Calculated properties

At the rev-vdW-DF2 level, the reaction Ru(chd)(CO)3* → Ru(chd)(CO)2* + CO* on Ru(10-15) (chd: 1,3-cyclohexadiene) (remark: the barrier may be far too high, as the path may not begin at the reactant's lowest pose; it probably has a faster way to split) shows a ΔZPE‡ (forward) of 0.02 eV.
According to DFT-r2SCAN, a regular Si-Si bond near the interface of SiO2 on Si(001) (model 2) (1.9 Å into the Si from interface 1, total charge +1, reaction: Si-H-Si → Si-Si + H on a nearby anion) (remark: one path at one site in one model; the products have a lower arrangement; only H's modes are counted; not checked against measurements) has a zero-point energy contribution to the forward reaction barrier for hydrogen (¹H) of -0.062 eV, a ZPE correction to the forward barrier (D) of -0.044 eV, a zero-point vibrational energy correction to the reverse activation barrier, ordinary hydrogen (¹H) of -0.173 eV, a zero-point contribution to the barrier of the back reaction with deuterium of -0.122 eV, a ZPE correction to the reaction energy (H) of 0.111 eV and a ΔE_ZPE (reaction, D) of 0.079 eV.
At the DFT-r2SCAN level, a threefold-coordinated Ge atom bonded to three Si atoms near the interface of strain-relaxed Si0.75Ge0.25(001) with SiO2 (0.5 Å into the Si0.75Ge0.25 from interface 2, total charge +1, reaction: Ge-H + H in a bond of the channel → bare Ge + H2) (remark: one path at one site in one model; may include a change elsewhere in the stack; the reactants have a lower arrangement; only H's modes are counted; the same calculation in HSE06 missed its lab check) shows a zero-point energy contribution to the forward reaction barrier for hydrogen (¹H) of -0.090 eV, a ZPE correction to the forward barrier (D) of -0.064 eV, a zero-point vibrational energy correction to the reverse activation barrier, ordinary hydrogen (¹H) of -0.086 eV, a zero-point contribution to the barrier of the back reaction with deuterium of -0.061 eV, a ZPE correction to the reaction energy (H) of -0.004 eV and a ΔE_ZPE (reaction, D) of -0.003 eV.
At the DFT-r2SCAN level, N-vacancy defect near the interface between SiO2 and GaN(1-100) (3.3 Å into the GaN from interface 1, total charge +1, reaction: the N vacancy + H2 → 2 H on its cations) (remark: one path at one site in one model; only H's modes are counted, with one too many at the saddle; not checked against measurements) shows a zero-point energy contribution to the forward reaction barrier for hydrogen (¹H) of -0.055 eV, a ZPE correction to the forward barrier (D) of -0.039 eV, a zero-point vibrational energy correction to the reverse activation barrier, ordinary hydrogen (¹H) of 0.000 eV, a zero-point contribution to the barrier of the back reaction with deuterium of 0.000 eV, a ZPE correction to the reaction energy (H) of -0.055 eV and a ΔE_ZPE (reaction, D) of -0.039 eV.
According to DFT-r2SCAN, O-vacancy defect near the interface between HfO2 and GaN(0001) (4.8 Å into the amorphous HfO2 from interface 1, the Ga face, (0001), of GaN against HfO2, total charge +1, reaction: H in the O vacancy → the vacancy + H on a nearby anion) (remark: one path at one site in one model; a higher saddle may be missing; only H's modes are counted; not checked against measurements) has a zero-point energy contribution to the forward reaction barrier for hydrogen (¹H) of 0.025 eV, a ZPE correction to the forward barrier (D) of 0.018 eV, a zero-point vibrational energy correction to the reverse activation barrier, ordinary hydrogen (¹H) of -0.062 eV, a zero-point contribution to the barrier of the back reaction with deuterium of -0.044 eV, a ZPE correction to the reaction energy (H) of 0.087 eV and a ΔE_ZPE (reaction, D) of 0.062 eV.
At the r2SCAN+rVV10 level, an Al2=O• dangling bond near the a-Al2O3/1L MoS2 interface (2.1 Å into the amorphous Al2O3 from interface 2, total charge 0, reaction: O-H → bare O + H on a nearby anion) (remark: one path at one site in one model; only H's modes are counted; not checked against measurements) shows a zero-point energy contribution to the forward reaction barrier for hydrogen (¹H) of -0.134 eV, a ZPE correction to the forward barrier (D) of -0.095 eV, a zero-point vibrational energy correction to the reverse activation barrier, ordinary hydrogen (¹H) of -0.141 eV, a zero-point contribution to the barrier of the back reaction with deuterium of -0.100 eV, a ZPE correction to the reaction energy (H) of 0.007 eV and a ΔE_ZPE (reaction, D) of 0.005 eV.
According to DFT-r2SCAN, an O vacancy near the interface of amorphous Hf0.5Zr0.5O2 on amorphous SiO2 (1.9 Å into the amorphous Hf0.5Zr0.5O2 from interface 1, total charge +1, reaction: H in the O vacancy → the vacancy + H on a nearby anion) (remark: one path at one site in one model; the products have a lower arrangement; only H's modes are counted; not checked against measurements) has a zero-point energy contribution to the forward reaction barrier for hydrogen (¹H) of -0.062 eV, a ZPE correction to the forward barrier (D) of -0.044 eV, a zero-point vibrational energy correction to the reverse activation barrier, ordinary hydrogen (¹H) of -0.183 eV, a zero-point contribution to the barrier of the back reaction with deuterium of -0.129 eV, a ZPE correction to the reaction energy (H) of 0.121 eV and a ΔE_ZPE (reaction, D) of 0.085 eV.
At the DFT-r2SCAN level, V_O defect in the interface region of HfO2 on Ge(001) (1.2 Å into the amorphous HfO2 from interface 1, the upper (001) face of Ge against HfO2, total charge +1, reaction: H in the O vacancy → the vacancy + H on a nearby anion) (remark: one path at one site in one model; the products have a lower arrangement; only H's modes are counted; not checked against measurements) shows a zero-point energy contribution to the forward reaction barrier for hydrogen (¹H) of -0.089 eV, a ZPE correction to the forward barrier (D) of -0.063 eV, a zero-point vibrational energy correction to the reverse activation barrier, ordinary hydrogen (¹H) of -0.160 eV, a zero-point contribution to the barrier of the back reaction with deuterium of -0.113 eV, a ZPE correction to the reaction energy (H) of 0.071 eV and a ΔE_ZPE (reaction, D) of 0.050 eV.